Simulation summary

[r²SCAN] SrAl2O(BO3)2 (No. 167): bulk modulus = 104 GPa
[r²SCAN] yttrium magnesium oxide YMgO (No. 64): bulk modulus = 59 GPa
[r²SCAN] ScPt6Sn (Fm-3m): bulk modulus = 221 GPa
[r²SCAN] Ti3Sn7O20 (Cmmm): bulk modulus = 216 GPa